## cubic BaSnO3 (100) with a monoclinic Ni3Sn4 (001) overlayer
r2SCAN+rVV10 results
minimum distance across the interface d_min: 2.06 Å
interface dipole barrier: 0.541 eV